Simulation summary

compound & space group & functional & result \\
\hline
AuRh$_{2}$Zn$_{9}$ & P4/mmm & r²SCAN & nearest neighbours (Rh–Zn) 2.63 Å; nearest neighbours (Zn–Zn) 2.64 Å; nearest neighbours (Au–Zn) 2.69 Å \\
La$_{8}$Zn & I4/mmm & r²SCAN & formation energy 0.00 eV/atom \\
Al$_{4}$PtSc$_{5}$ & P4/mmm & r²SCAN & states at the Fermi level per eV per atom of its element (Sc 3d) 0.49; states at the Fermi level per eV per atom of its element (Pt 5d) 0.23; states at the Fermi level per eV per atom of its element (Al 3p) 0.13 \\
SnTe$_{2}$ & R$\bar{3}$m & r²SCAN+rVV10 & plasma frequency 2.72 eV; rms Fermi velocity 5.41 ×10⁵ m/s; resistivity times mean free path 37.2 ×10⁻¹⁶ Ω m²; lowest plasma frequency 2.48 eV; highest plasma frequency 3.15 eV; resistivity times mean free path along best axis 28.4 ×10⁻¹⁶ Ω m² \\
ZrFe5Si3 & P4/mmm & r²SCAN & largest spin moment within a sphere 2.57 μB \\
CaF$_{5}$Mn & C2/c & r²SCAN+U & shear modulus 25.8 GPa; Young's modulus 69.3 GPa; Poisson ratio 0.34; density 3.11 g/cm³; hydrostatic bulk modulus 73.4 GPa; universal anisotropy index 5.8 \\
C$_{18}$H$_{30}$O$_{2}$ & P$\bar{1}$ & HSE06 & theoretical band gap 4.40 eV \\
MgPtAl3 & Pnma & r²SCAN & interband ε2 (3 eV) 13; interband ε2 (5 eV) 5.2 \\
C11H16O5 & P-1 & r²SCAN+rVV10 & mean Bader basin volume (C) 7.3 Å³; mean Bader basin volume (H) 6.4 Å³; mean Bader basin volume (O) 14.7 Å³ \\
AlCTa$_{2}$ MAX phase & - & r²SCAN & states at the Fermi level per eV per atom of its element (Ta 5d) 0.53; states at the Fermi level per eV per atom of its element (Al 3p) 0.080; states at the Fermi level per eV per atom of its element (C 2p) 0.066 \\
AuHfInPd & F$\bar{4}$3m & r²SCAN & wavelength (dip in reflectance) 400 nm; reflectance (dip in reflectance) 38 % \\
CsH$_{9}$K$_{2}$Mg$_{3}$ & R$\bar{3}$m & r²SCAN + SOC & valence spin splitting 0.00 meV; valence spin splitting coefficient α 0.00 eV Å; conduction spin splitting 0.00 meV; conduction spin splitting coefficient α 0.00 eV Å \\
C$_{2}$H$_{2}$CuN$_{3}$ & P$\bar{1}$ & r²SCAN+rVV10 & electron mass within layers 1.7 m_e; electron density of states mass 1.8 m_e; effective density of conduction states at 300 K 6e+19 per cm³; distance to the next conduction band 0.20 eV; hole mass 3.3 m_e; hole mass within layers 2.2 m_e \\
P$_{2}$PtSr$_{3}$ & Pnma & r²SCAN+rVV10 shifted to the HSE06 gap & refractive index at 589 nm (along a) 3.96; refractive index at 589 nm (along b) 3.35; refractive index at 589 nm (along c) 3.62 \\
Ir$_{3}$Mg$_{2}$Si & R$\bar{3}$m & r²SCAN & colour CIELAB (L*) 80; colour CIELAB (a*) 0.00; colour CIELAB (b*) 1; colour CIELAB (C*) 1 \\
CuO$_{5}$PdSr$_{2}$ & Cmc2$_{1}$ & HSE06 & theoretical least direct gap 1.54 eV \\